Calculated properties

With scalar-relativistic r2SCAN, we obtain for the isolated neutral Ge–Pb diatomic system (lowest electronic state found, interaction energy divided by the bare nuclear Coulomb repulsion) (remark: not checked against measurements) a φ(r = 0.8 Å) of 0.0123, a φ(r = 0.9 Å) of 0.00845 and a φ(r = 1 Å) of 0.00578.
With ωB97M-V//ωB97X-D3(BJ), we obtain for the gas-phase dissociation ZrCl2I⁺ → ZrClI + Cl⁺ (remark: not checked against measurements) an energy change on dissociation at 0 K of 10.45 eV.